* a-GaZnO (Ga:Zn = 1:2), O atom (bonded to 1 Ga and 2 Zn; to 4 Zn without the defect; 2.45 Å from the defect) at interstitial H (charge -1; as a hydroxyl; nearest metals Ga at 2.4 Å, Ga at 2.5 Å, Zn at 2.8 Å, Ga at 2.8 Å and Zn at 3.3 Å): DFT (r2SCAN) (remark: not checked against measurements; a learned potential made the glass; it may ionize in a larger cell; metals trap two of the electrons, and in HSE06 such forms are almost never as stable as charge +1; includes a lasting rearrangement of the glass; without the cell's charged background, about 0.2 eV higher per unit of positive charge; with the core hole its sign may differ) initial-state contribution to the O 1s binding energy shift from the average over O atoms in the defect-free film -0.83 eV, ΔE$_B$(O 1s, initial state) with respect to the same site in the defect-free cell -0.68 eV
* amorphous InGaZnO_x (In/Ga/Zn molar ratio 1/4/1), O atom (bonded to 1 In and 2 Ga; 3.80 Å from the defect) at interstitial H (charge +1; as a hydroxyl; nearest metals Ga at 2.4 Å, Ga at 2.6 Å, In at 2.6 Å, Zn at 2.8 Å and In at 3.3 Å): DFT (r2SCAN) (remark: not checked against measurements; a learned potential made the glass; includes a lasting rearrangement of the glass; without the cell's charged background, about 0.2 eV higher per unit of positive charge; with the core hole its sign may differ) initial-state contribution to the O 1s binding energy shift from the average over O atoms in the defect-free film 0.01 eV, ΔE$_B$(O 1s, initial state) with respect to the same site in the defect-free cell -0.02 eV
* a-InGaO (In:Ga = 1:1), O atom (bonded to 1 In and 2 Ga; 3.04 Å from the defect) at an O vacancy (charge 0; the missing O was bonded to 3 Ga; nearest metals Ga at 1.4 Å, Ga at 1.9 Å, Ga at 2.3 Å, In at 3.4 Å and Ga at 3.7 Å): DFT (r2SCAN) (remark: not checked against measurements; a learned potential made the glass; with the core hole its sign may differ) initial-state contribution to the O 1s binding energy shift from the average over O atoms in the defect-free film -0.28 eV, ΔE$_B$(O 1s, initial state) with respect to the same site in the defect-free cell -0.03 eV
* amorphous InGaZnO_x (In/Ga/Zn molar ratio 2/1/1), O atom (bonded to 1 In, 1 Ga and 2 Zn; 3.90 Å from the defect) at interstitial H (charge -1; as a hydroxyl; nearest metals Ga at 2.2 Å, Zn at 2.3 Å, In at 2.4 Å, In at 3.0 Å and In at 3.0 Å): DFT (r2SCAN) (remark: not checked against measurements; a learned potential made the glass; it may ionize in a larger cell; metals trap two of the electrons, and in HSE06 such forms are almost never as stable as charge +1; without the cell's charged background, about 0.2 eV higher per unit of positive charge; with the core hole its sign may differ) initial-state contribution to the O 1s binding energy shift from the average over O atoms in the defect-free film 0.23 eV, ΔE$_B$(O 1s, initial state) with respect to the same site in the defect-free cell 0.04 eV
* a-InZnO (In:Zn = 5:1), O vacancy holding two H (charge 0): DFT (r2SCAN) (remark: not checked against measurements; a learned potential made the glass; with the core hole its sign may differ; some sites aren't minima in HSE06; some sites include a lasting rearrangement of the glass) initial-state ΔE$_B$(O 1s) (mean for the defect's O neighbors within 4 Å, referenced to the same atoms in the defect-free cell, averaged over 8 sites) 0.02 eV, lowest of 8 per-site averages of the initial-state O 1s XPS binding energy shift for oxygen within 4 Å of the defect, with respect to the same atoms in its absence -0.07 eV, initial-state O 1s core-electron binding energy shift (ΔCEBE) from the same atoms in the defect-free host, averaged over O within 4 Å of the defect, maximum of 8 sites sampled 0.08 eV, spread (1σ) of the initial-state O 1s BE shift among 8 sites, each the average over O atoms within 4 Å of the defect, relative to the same atoms in the defect-free structure 0.05 eV
* amorphous InGaZnO_x (In/Ga/Zn molar ratio 3/1/1), O atom (bonded to 3 In and 1 Zn; 3.01 Å from the defect) at an O vacancy with one H 2.7 Å away (charge -1; as H on metal; the missing O was bonded to 4 In; the metals nearest to the vacant site are In at 1.9 Å, In at 2.3 Å, In at 2.6 Å, In at 2.7 Å and In at 2.8 Å): DFT (r2SCAN) (remark: not checked against measurements; a learned potential made the glass; it may ionize in a larger cell; metals trap two of the electrons, and in HSE06 such forms are almost never as stable as charge +1; without the cell's charged background, about 0.2 eV higher per unit of positive charge; with the core hole its sign may differ) initial-state contribution to the O 1s binding energy shift from the average over O atoms in the defect-free film 0.20 eV, ΔE$_B$(O 1s, initial state) with respect to the same site in the defect-free cell 0.05 eV
* a-InGaZnO$_4$ (cooling rate 3 K/ps), O atom (bonded to 4 In; 3.57 Å from the defect) at an O vacancy holding two H (charge 0; as two H on metals; the missing O was bonded to 2 In and 2 Zn; nearest metals In at 2.0 Å, Zn at 2.0 Å, Zn at 2.2 Å, In at 2.7 Å and Ga at 3.3 Å): DFT (r2SCAN) (remark: not checked against measurements; a learned potential made the glass; with the core hole its sign may differ) initial-state contribution to the O 1s binding energy shift from the average over O atoms in the defect-free film 0.18 eV, ΔE$_B$(O 1s, initial state) with respect to the same site in the defect-free cell -0.23 eV
* a-InGaO (In:Ga = 3:1), O atom (bonded to 3 In and 1 Ga; 2.55 Å from the defect) at interstitial H (charge -1; as H on metal; nearest metals Ga at 1.6 Å, Ga at 2.9 Å, In at 2.9 Å, In at 3.0 Å and Ga at 3.2 Å): DFT (r2SCAN) (remark: not checked against measurements; a learned potential made the glass; usually not the lowest form at this charge; without the cell's charged background, about 0.2 eV higher per unit of positive charge; with the core hole its sign may differ) initial-state contribution to the O 1s binding energy shift from the average over O atoms in the defect-free film -0.32 eV, ΔE$_B$(O 1s, initial state) with respect to the same site in the defect-free cell -0.32 eV